DFT results

compound, symmetry, method, minimum matching area on Ge(001) within 2% lattice mismatch [Å²], epitaxial strain on Ge(001) (best simple match) [%]
hexagonal Co₃Ni, P6₃/mmc, DFT-r2SCAN, 80, 6.4